Calculated properties

1. free-standing HfO₂ slab (parent phase: polar orthorhombic Pca21, orientation: (111), cation layers: 3), polar axis along c, 4 H₂O adsorbed on each surface per 45 Å² cell: LDA on r2SCAN+rVV10 geometries (remark: the same calculation in r2SCAN+rVV10 missed its lab check; includes the effect of the field from its faces' net charge) [E(slab + n H₂O) − E(bare slab) − n E(H₂O)]/n -1.581 eV
2. a free-standing (011) film of 8 cation layers cut from polar orthorhombic (Pca21) Hf0.5Zr0.5O2, polar axis c, Hf and Zr in alternate planes, with 2 × (OH⁻ added on the positive face and H⁺ added on the negative face) per 37 Å² cell: one-shot HSE06 on r2SCAN+rVV10 orbitals and geometries (remark: not checked against measurements; includes the effect of the field from its faces' net charge; rough, as the bare film leaves this phase) total-energy change per pair of compensating surface charges, relative to the bare film, with H₂O consumed (negative if favored) -0.432 eV
3. a free-standing (100) film of 8 cation layers cut from tetragonal (P42/nmc) ZrO2, indexed on a 3.6 × 3.6 × 5.2 Å cell, with 1 × (O added as a peroxide) on each face per 37 Å² cell: PBEsol on r2SCAN+rVV10 geometries (remark: not checked against measurements; it may have no barrier to the lower form; rough, as the bare film leaves this phase; only metastable) reaction energy per O added to the bare film as a peroxide from O₂ (negative if favourable) 0.613 eV